At the PBEsol+DMFT level, RbCuMnTe2 [F222] shows a largest persistent d-electron local moment in the paramagnet of 4.764 Bohr magnetons and a maximum instantaneous local moment of a d shell of 4.790 Bohr magnetons.
At the PBEsol+DMFT level, LaNiSiN [P4/nmm] shows a largest persistent d-electron local moment in the paramagnet of 0.068 Bohr magnetons and a maximum instantaneous local moment of a d shell of 0.985 Bohr magnetons.
According to PBEsol+DMFT, calcite-type iron(III) borate has a largest persistent d-electron local moment in the paramagnet of 4.717 Bohr magnetons and a maximum instantaneous local moment of a d shell of 4.743 Bohr magnetons.
At the PBEsol+DMFT level, full-Heusler Co2FeAl shows a largest persistent d-electron local moment in the paramagnet of 2.546 Bohr magnetons and a maximum instantaneous local moment of a d shell of 2.763 Bohr magnetons.